[RPBE] Ru grain-boundary diffusion in fcc Cu along the Σ5 (310)[001] symmetric tilt boundary (remark: the same calculation in r2SCAN missed its lab check): E_seg relative to the most stable bulk Cu site (negative = bound) = -0.08 eV
[RPBE] N diffusion along the Cu(111)/β-Si3N4(0001) coincidence interface, 9:1 supercell match, relative rotation 0°, with the strain (-0.3% and -0.3%) applied to Si3N4 (remark: the same calculation in r2SCAN missed its lab check; an idealized interface): E_seg relative to the most stable bulk Cu site (negative = bound) = -1.75 eV